At the PBE level, BiAl3O6 (No. 146) shows a density of 6.219 g/cm³, a mean distance to the nearest neighbour of 1.938 Å, a lattice constant a of 5.133 Å, a lattice constant c of 13.55 Å and a mean distance from the Bi site to its 6 nearest neighbours of 2.394 Å.
At the GW (G0W0@PBE) level, rocksalt ZnO (+3% shear deformation between [110] and [001]) shows a computed smallest direct gap of 2.837 eV. In experiments on unstrained ZnO (P63mc), the band gap is 3.2 eV (300 K).